PBEsol gives half-Heusler CoTiSb (-3% equibiaxial strain in (111)) a lowest optical phonon at the zone centre (negative if imaginary) of 247.5 cm⁻¹, a mean electronic relative permittivity of 19.58 and a long-wavelength refractive index (mean over directions) of 4.425. SevenNet-l3i5 (machine-learned potential) predicts that LaLuO3 [P3m1] (+2% uniaxial strain along [0001], other dimensions held) has an energy relative to the unstrained cell of 2.448 meV/atom and a uniaxial stress, positive in tension of 2.594 GPa. GFN1-xTB (tight binding) gives SnSi5C6 [R3, no. 146] (remark: without LO-TO splitting) a top optical phonon of 785 cm-1. PBEsol gives GaInAu4 [C2, no. 5] a density of 14.79 g/cm³, a mean distance to the nearest neighbour of 2.650 Å, a lattice constant a of 8.137 Å, a lattice constant b of 4.992 Å, a lattice constant c of 6.678 Å and a β of the conventional cell of 126.4 °. PBEsol predicts that V3Al3N8 [Pm, no. 6] (+1% equibiaxial strain in (100)) (remark: doubtful) has a mean electron mass of 1.20 m_e. r²SCAN predicts that HfAg [P4/nmm] has a density of 12.37 g/cm³, a mean distance to the nearest neighbour of 2.877 Å, a lattice constant a of 3.426 Å, a lattice constant c of 6.550 Å and a mean distance from the Hf site to its 14 nearest neighbours of 3.147 Å. r2SCAN+D3(BJ) predicts that GaIn3Te2S2 [P3m1, no. 156] (+0.75% equibiaxial strain in (0001)) has a lattice constant a of 4.064 Å, a lattice constant c of 16.79 Å, a density of 5.070 g/cm³, a mean distance to the nearest neighbour of 2.643 Å, a shortest distance from In to its first shell of neighbours of 2.573 Å and a longest distance from In to its first shell of neighbours of 2.787 Å. PBE gives Cu2NiPt [C2/m, no. 12] (at 3 GPa) a lowest optical phonon at the zone centre (negative if imaginary) of 109.2 cm⁻¹. PBE+D3(BJ) gives V2Hf3Se6Te4 [P3m1, no. 156] an energy of formation of -0.89 eV/atom. SevenNet-0 (machine-learned potential) predicts that EuGa2Al2 [I4/mmm] has an energy of formation of -0.42 eV/atom. WC predicts that Fe2Co3Ni3 [Pmmm] (remark: doubtful: it includes the strain energy of another functional's geometry) has an energy of formation of -0.05 eV/atom. r²SCAN gives TiHfAl4O10 [Amm2, no. 38] (+1.2% equibiaxial strain in (001)) (remark: doubtful) a mean electron mass of 3.84 m_e. PBEsol predicts that a sheet of NbS2 has a mean distance to the nearest neighbour of 2.460 Å, a height between the outermost atoms of 3.113 Å, a lattice constant a of 3.300 Å and a mean distance from the Nb site to its 6 nearest neighbours of 2.460 Å. PBE+D3 predicts that alpha-AlNaO2 [R-3m, no. 166] (-1.2% equibiaxial strain in (0001)) has a mean electron mass of 0.39 m_e. When unstrained CuTe2Br (P21/c) is measured, the optical gap is 1.2 eV (single crystal, 298 K, spectral reflectance). LDA gives CuTe2Br [P2_1/c, no. 14] (lattice fixed to that of CuTe2I) a calculated band gap of 0.65 eV. PBE predicts that BiP [F-43m, no. 216] has an energy of formation of 0.34 eV/atom.